Calculated properties

Task: estimate the DFT-PBEsol result for Heusler Co2MnGa (Fm-3m) (+3.6% biaxial strain in the (001) plane).
Answer: D(E) averaged from about 0.2 eV below to about 0.2 eV above EF 0.707 states/eV per atom, ⟨vF⟩ 1.741 10⁵ m/s, spin polarization around the Fermi energy 60.14 %, largest atomic spin magnetic moment 2.661 Bohr magnetons, E(ε) − E(0) 20.97 meV per atom and mean in-plane normal stress in the tension-positive convention 8.658 GPa
In experiments on unstrained Co2MnGa (L21, Fm-3m), the ordered moment is 3 μB (for Mn).